Computed values

Crystal, System, Theory, Remark, Atomic spin population (Voronoi partitioning) [electrons]
sapphire (aluminum oxide), "complex formed by an interstitial hydrogen atom and yttrium substituting for aluminum, charge 0, spin 1/2, about C1 symmetry, nucleus: Y with 6 O at 2.06 to 2.29 Å, part of the defect, 2.78 Å from the atom with the most spin", PBEsol on HSE06 geometries, this charge is never the stable one, -0.002